Simulation summary

compound; space group; method; result
AgMnO4; P2_1/c; r2SCAN; "DOS effective mass md* of the conduction band 3.5 m_e; effective density of states for electrons at T = 300 K 1.6e+20 per cm³; energy difference between the first and second conduction bands 0.00 eV; hole effective mass mh* 1.8 m_e; effective hole mass for density of states calculations 3.6 m_e; effective valence band density of states (300 K) 1.7e+20 per cm³"
FeHC5O4; C2/m; r2SCAN; density of states at the Fermi energy 0.049 per eV per atom
C14H12BrNO2; Pc; r2SCAN+rVV10; heat of formation -0.11 eV/atom
Zn3OF4; Cc; r2SCAN; bulk modulus K 104 GPa
Pd2Cu; P6_3/mmc; r2SCAN; "principal EFG component Vzz at the Cu site 0.70 ×10²¹ V/m²; copper electric field gradient (EFG) asymmetry parameter 0.00; modulus of the copper nuclear quadrupole coupling e²Qq/h 3.73 MHz; maximum copper nuclear quadrupole resonance (NQR) frequency 1.86 MHz"
Co2Se3; R-3c; r2SCAN; "Co 3d PDOS per atom integrated over occupied states 7.8; band center ε_3d − EF of occupied Co states -2.11 eV; Se 4p PDOS per atom integrated over occupied states 4.4; band center ε_4p − EF of occupied Se states -4.13 eV"
RbKAgF6; Cm; r2SCAN; mean local plus induced spin moment per Ag atom 1 μB
SrNi3As2; C2/m; r2SCAN; "spectral width of the hyperbolic regime 0.00 eV; interband ε2 averaged over 800–2500 nm 33"
AsTe2; C2/m; HSE06; theoretical band-gap energy 0.00 eV
FrBrCl; I4/mmm; r2SCAN+rVV10 shifted to the HSE06 gap; "ordinary index no at 589 nm (E ⊥ c) 1.63; refractive index nc at 589 nm 2.84"
Ta4C2SbP; P-6m2; r2SCAN; volume 14.6 Å3/atom
Rb2AgBrCl3; Amm2; r2SCAN+rVV10; volume 33.3 Å3/atom